Q: What does r²SCAN+rVV10 give for the Si interstitial (Siᵢ) in alpha-germanium(II) telluride (remark: the guest may have taken a host atom's site; this charge state isn't settled)?
A: The nearest-neighbour Si–Ge distance, charge state +2 is 2.47 angstrom.

Task: estimate the r²SCAN+rVV10 result for a substitutional Si impurity at the Se site (SiSe) in cristobalite-like germanium(IV) selenide (I4̄2d, no. 122).
Answer: nearest-neighbour Si–Ge distance, charge state -1 2.43 angstrom, off-center distance of the Si dopant, charge state -1 0.77 angstrom, nearest-neighbour Si–Se distance, charge state -2 2.39 angstrom and off-center distance of the Si dopant, charge state -2 0.31 angstrom

Task: estimate the DD-RSH-CAM result for a substitutional Si impurity at the Se site (SiSe) in α-germanium(II) selenide (Pnma, no. 62).
Answer: nearest-neighbour Si–Ge distance, charge state 0 2.46 angstrom, off-center distance of the Si dopant, charge state 0 0.75 angstrom, nearest-neighbour Si–Ge distance, charge state -2 2.44 angstrom and off-center distance of the Si dopant, charge state -2 0.10 angstrom

Task: estimate the r²SCAN+rVV10 result for the Si interstitial (Siᵢ) in orthorhombic GeAsSe (Pnna, no. 52) (remark: the guest may have taken a host atom's site).
Answer: nearest-neighbour Si–Ge distance, charge state 0 2.36 angstrom

Task: estimate the r²SCAN result for the Si interstitial (Siᵢ) in diamond-cubic germanium.
Answer: nearest-neighbour Si–Ge distance, charge state 0 2.38 angstrom